Simulation summary

Hf0.5Zr0.5O2 (Pca2₁) doped with Ti at 12.5% of the cation sublattice, fully relaxed (zero stress), one Hf14Zr14Ti4O64 SQS realization, single ferroelectric domain, Voigt axes 1 ∥ long lattice vector and 3 ∥ P counted from fluorite by DFT (PBEsol) (remark: not checked against measurements) → elastic constant C11 294 GPa, elastic constant C22 366 GPa, elastic constant C33 355 GPa, elastic constant C23 110 GPa, elastic constant C13 71 GPa, elastic constant C12 107 GPa
wurtzite BeO with Zn on 16.7% of the cation sites, stress-free, one quasi-random Be40Zn8O48 cell, single domain by r2SCAN meta-GGA (remark: not checked against measurements) → elastic constant C11 382 GPa, elastic constant C12 131 GPa, elastic constant C13 105 GPa, elastic constant C33 410 GPa, elastic constant C44 114 GPa
wurtzite AlN with 16.7% Mg and 8.33% Ta on the cation sublattice, (0001) thin film under +2% biaxial strain, one quasirandom Al36Mg8Ta4N48 supercell, monodomain state by DFT (PBEsol) (remark: not checked against measurements) → elastic constant C11 291 GPa, elastic constant C12 110 GPa, elastic constant C13 109 GPa, elastic constant C33 201 GPa, elastic constant C44 104 GPa
ZrO2 (Pca2₁) doped with Sn at 18.8% of the cation sublattice, fully relaxed (zero stress), one Zr26Sn6O64 SQS realization, single ferroelectric domain, Voigt axes 1 ∥ long lattice vector and 3 ∥ P counted from fluorite by r2SCAN meta-GGA (remark: not checked against measurements) → elastic constant C11 185 GPa, elastic constant C22 355 GPa, elastic constant C33 343 GPa, elastic constant C23 108 GPa, elastic constant C13 25 GPa, elastic constant C12 72 GPa
wurtzite GaN with 8.33% Zn and 8.33% Zr on the cation sublattice, cell and ions relaxed to zero stress, one Ga40Zn4Zr4N48 SQS cell, single ferroelectric domain by DFT (PBEsol) (remark: not checked against measurements) → elastic constant C11 309 GPa, elastic constant C12 131 GPa, elastic constant C13 103 GPa, elastic constant C33 316 GPa, elastic constant C44 79 GPa
wz-AlN with a cation-site La concentration of 33.3%, cell and ions relaxed to zero stress, one Al32La16N48 SQS cell, single ferroelectric domain by DFT-LDA (remark: not checked against measurements) → elastic constant C11 197 GPa, elastic constant C12 113 GPa, elastic constant C13 106 GPa, elastic constant C33 238 GPa, elastic constant C44 40 GPa
polar orthorhombic (Pca21) HfO2 with Mg on 6.25% of the cation sites and compensating vacancies on 3.12% of the O sites, stress-free, one quasi-random Hf30Mg2O62 cell, single domain, axis 1 the long one and 3 along the polarization as counted from fluorite by r2SCAN meta-GGA (remark: not checked against measurements) → elastic constant C11 361 GPa, elastic constant C22 390 GPa, elastic constant C33 403 GPa, elastic constant C23 130 GPa, elastic constant C13 107 GPa, elastic constant C12 139 GPa
polar orthorhombic ZrO2 containing Sn on 6.25% of cation sites and uncompensated V_O on 1.56% of O sites, fully relaxed (zero stress), one Zr30Sn2O63 SQS realization, single ferroelectric domain, Voigt axes 1 ∥ long lattice vector and 3 ∥ P counted from fluorite by HSE06 hybrid DFT (remark: not checked against measurements) → elastic constant C11 306 GPa, elastic constant C22 373 GPa, elastic constant C33 369 GPa, elastic constant C23 119 GPa, elastic constant C13 79 GPa, elastic constant C12 111 GPa